Computed values

Task: estimate the DFT-r2SCAN result for Hf substituting for Bi in La2BiO2 in I4/mmm (20% Hf).
Answer: N(E) within ~0.4 eV of E_F 0.133 states/eV per atom